LDA run on SnGeMoSiO6 (space group R3) (remark: doubtful: it includes the strain energy of another functional's geometry) finished: energy of mixing from Sn2MoSiO6 and Ge2MoSiO6 in the R3 structure = -2.739 meV/atom